DFT results

free-standing (001) slab of monoclinic (P21/c) HfO₂ with 6 cation layers, 2×1 cell, bare, doped with 2 Y for Hf and 1 O vacancy per 53 Å² cell, dopants in the outermost cation layer / one-shot HSE06 on r2SCAN+rVV10 orbitals and geometries (remark: the same calculation in r2SCAN+rVV10 missed its lab check; the doped film is only metastable with the dopants in the middle) / dopant segregation energy E_seg referenced to the film's middle layers (negative when segregation is favoured): -0.945 eV per Y